When 1T-tantalum disulfide is calculated with PET-OMat-S (machine-learned potential) (remark: doubtful: it includes the strain energy of another functional's geometry), the E − E(Fmm2) is 13.74 meV atom⁻¹.